According to r2SCAN+rVV10, polar orthorhombic (Pca21) ZrO2 with Ba on 6.25% of the cation sites and compensating vacancies on 3.12% of the O sites ((111) film at 0% biaxial strain, one quasi-random Zr30Ba2O62 cell, single domain, axis 1 the long one and 3 along the polarization as counted from fluorite) (remark: not checked against measurements) has a piezoelectric strain coefficient d33,f of a clamped thin film, normal to the film plane of -5.00 pm/V. According to r2SCAN meta-GGA, wurtzite GaN with 16.7% Gd on the cation sublattice ((0001) film at -1% biaxial strain, one quasi-random Ga40Gd8N48 cell, single domain) (remark: the same calculation in r2SCAN+rVV10 missed its lab check) has a piezoelectric strain coefficient d33,f of a clamped thin film, normal to the film plane of 3.06 pm/V. According to DFT-LDA, ZrO2, polar orthorhombic phase (Pca21) ((011) film at -2% biaxial strain, single domain, axis 1 the long one and 3 along the polarization as counted from fluorite) (remark: not checked against measurements) has a piezoelectric strain coefficient d33,f of a clamped thin film, normal to the film plane of -1.57 pm/V. At the r2SCAN meta-GGA level, polar orthorhombic (Pca21) Hf0.5Zr0.5O2 with Gd on 12.5% of the cation sites and compensating vacancies on 3.12% of the O sites ((111) film at 0% biaxial strain, one quasi-random Hf14Zr14Gd4O62 cell, single domain, axis 1 the long one and 3 along the polarization as counted from fluorite) (remark: not checked against measurements) shows a piezoelectric strain coefficient d33,f of a clamped thin film, normal to the film plane of -0.70 pm/V. At the r2SCAN+rVV10 level, wz-GaN:Ca,Ti with 8.33% Ca and 8.33% Ti as percentages of all cation sites ((0001) film at +2% biaxial strain, one quasi-random Ga40Ca4Ti4N48 cell, single domain) (remark: this method missed its lab check) shows a piezoelectric strain coefficient d33,f of a clamped thin film, normal to the film plane of 5.32 pm/V. According to DFT (PBEsol), Lu-doped polar orthorhombic ZrO2 (Pca2₁) with Lu on 6.25% of cation sites and charge-compensating vacancies on 1.56% of O sites ((001) film at 0% biaxial strain, one quasi-random Zr30Lu2O63 cell, single domain, axis 1 the long one and 3 along the polarization as counted from fluorite) (remark: not checked against measurements) has a piezoelectric strain coefficient d33,f of a clamped thin film, normal to the film plane of -3.69 pm/V. According to DFT-LDA, Sr-doped polar orthorhombic HfO2 (Pca2₁) with Sr on 6.25% of cation sites and charge-compensating vacancies on 3.12% of O sites ((001) film at +2% biaxial strain, one quasi-random Hf30Sr2O62 cell, single domain, axis 1 the long one and 3 along the polarization as counted from fluorite) (remark: not checked against measurements) has a piezoelectric strain coefficient d33,f of a clamped thin film, normal to the film plane of -5.85 pm/V. At the r2SCAN meta-GGA level, polar orthorhombic (Pca21) Hf0.5Zr0.5O2 with uncompensated vacancies on 1.56% of the O sites ((001) film at 0% biaxial strain, one quasi-random Hf16Zr16O63 cell, single domain, axis 1 the long one and 3 along the polarization as counted from fluorite) (remark: not checked against measurements) shows a piezoelectric strain coefficient d33,f of a clamped thin film, normal to the film plane of -4.03 pm/V.